First-principles data

We ran HSE06 on a Ga vacancy near the interface of Al2O3 on the Ga-terminated surface of GaAs(001) (9.0 Å into the GaAs from interface 2, the lower cation-terminated (001) face of GaAs against Al2O3, at a site bonded to 4 As) (remark: one site in one model; a metastable level; this method missed its lab check) and found that its trap energy ET − Ev in GaAs band-edge reference, vertical transition -1 → -2 is 0.56 eV, its relaxation energy after the vertical transition from charge -1 to -2 is 0.18 eV, its trap energy ET − Ev in GaAs band-edge reference, vertical transition -2 → -1 is 0.25 eV, its relaxation energy after the vertical transition from charge -2 to -1 is 0.14 eV and its mass-weighted distortion ΔQ (-1/-2) is 3.0 amu^½ Å.
When a Ga vacancy near the GaAs(110)/HfO2 interface (5.0 Å into GaAs from interface 2, lower (110) face of GaAs against HfO2, site bonded to 4 As) is calculated with HSE06 (remark: one site in one model; a metastable level; the defect moves or rebonds away from this site; a broken-symmetry spin state; this method missed its lab check; includes rebonding), the trap energy ET − Ev in GaAs band-edge reference, vertical transition 0 → -1 is 1.08 eV, the relaxation energy after the vertical transition from charge 0 to -1 is 0.80 eV and the mass-weighted distortion ΔQ (0/-1) is 20.2 amu^½ Å.